Simulation summary

MnP-type ZrTe(011) by r2SCAN meta-GGA → electron work function 3.89 eV
rhombohedral MnGe$_{2}$Se$_{4}$(0001) (R$\bar{3}$m) by r2SCAN meta-GGA → electron work function 5.18 eV
FeSi-type RuSi(100) by r2SCAN meta-GGA → electron work function 4.61 eV
tetragonal W$_{5}$Ge$_{3}$(101) (I4/mcm) by r2SCAN meta-GGA → electron work function 4.57 eV
antiperovskite Nd3PbN (Pm-3m), (110) surface by r2SCAN meta-GGA → electron work function 2.48 eV
hexagonal SrGaSn(10$\bar{1}$2) (P6$_{3}$/mmc) by r2SCAN+rVV10 → electron work function 3.71 eV
LiMg6 (P63/m), (21-30) surface by r2SCAN meta-GGA → electron work function 3.68 eV
orthorhombic ZnTi$_{4}$N$_{3}$(170) (Cmcm) by r2SCAN meta-GGA → electron work function 3.06 eV
monoclinic Pa$_{3}$Ru$_{7}$P$_{4}$(100) (C2/m) by r2SCAN meta-GGA → electron work function 3.83 eV
monoclinic MgHf$_{4}$N$_{5}$(31$\bar{2}$) (C2/m) by r2SCAN meta-GGA → electron work function 1.94 eV
orthorhombic FeCoP(112) (Pnma) by r2SCAN meta-GGA → electron work function 4.61 eV
BaCd4Ge2 (P42/mnm), (301) surface by r2SCAN meta-GGA → electron work function 3.35 eV
Y2Hf3N4 (P-3m1), (10-14) surface by r2SCAN meta-GGA → electron work function 2.26 eV
tetragonal YCu$_{2}$Si$_{2}$(112) (I4/mmm) by r2SCAN meta-GGA → electron work function 4.38 eV
hexagonal YZnGe(11$\bar{2}$8) (P6$_{3}$/mmc) by r2SCAN meta-GGA → electron work function 3.87 eV
monoclinic Ho$_{2}$Al$_{3}$Si$_{2}$(311) (C2/m) by r2SCAN meta-GGA → electron work function 3.68 eV
pyrite-type AuSb$_{2}$(100) by r2SCAN meta-GGA → electron work function 4.56 eV
tetragonal HfAu(001) (P4/nmm) by GGA-PBEsol → electron work function 4.81 eV
tetragonal Sc$_{3}$Mg$_{2}$Zr(110) (P4/mmm) by r2SCAN meta-GGA → electron work function 3.41 eV
cubic VMo$_{3}$(331) (Fm$\bar{3}$m) by r2SCAN meta-GGA → electron work function 4.28 eV
rhombohedral Mo$_{4}$Ru(01$\bar{1}$8) (R$\bar{3}$m) by r2SCAN meta-GGA → electron work function 4.44 eV
triclinic Fe$_{13}$Sn$_{2}$(010) (P$\bar{1}$) by r2SCAN meta-GGA → electron work function 4.40 eV
orthorhombic ordered W$_{0.5}$Mo$_{0.5}$(111) (Cmmm) by r2SCAN meta-GGA → electron work function 4.71 eV
CsCl-type LaAg(221) (Pm$\bar{3}$m) by r2SCAN meta-GGA → electron work function 2.76 eV
tetragonal Sc$_{3}$Mo$_{4}$(001) (I4/mmm) by r2SCAN meta-GGA → electron work function 3.01 eV
Sr2ZrPt7Ge3 (I-4m2), (116) surface by r2SCAN meta-GGA → electron work function 4.07 eV
ThFe2Ge2 (I4/mmm), (116) surface by r2SCAN meta-GGA → electron work function 3.81 eV
monoclinic Ru$_{2}$O$_{5}$(301) (C2/c) by r2SCAN meta-GGA → electron work function 6.33 eV
tetragonal Sc$_{4}$HfN$_{5}$(001) (I4/mmm) by r2SCAN meta-GGA → electron work function 2.51 eV
tetragonal Y$_{2}$MgGa$_{2}$(301) (P4/mbm) by GGA-PBEsol → electron work function 3.60 eV
tetragonal Hf$_{5}$Si$_{4}$(101) (P4$_{1}$2$_{1}$2) by r2SCAN meta-GGA → electron work function 4.47 eV
tetragonal Y$_{5}$CdTe$_{4}$(310) (I4/m) by r2SCAN+rVV10 → electron work function 3.35 eV